Calculated properties

the RPA on two polymorphs (on r²SCAN's orbitals) predicts that orthorhombic silicon diphosphide (space group Pbam) has a random-phase approximation (RPA) energy referenced to the alternative crystal structure of 7 meV per atom.

the RPA on two polymorphs (on r²SCAN's orbitals) predicts that rock-salt magnesium selenide has a random-phase approximation (RPA) energy referenced to the alternative crystal structure of -7 meV per atom.

the RPA on two polymorphs (on r²SCAN's orbitals) gives magnesium niobate (MgNb₂O₆) (space group Pbcn) a random-phase approximation (RPA) energy referenced to the alternative crystal structure of -53 meV per atom.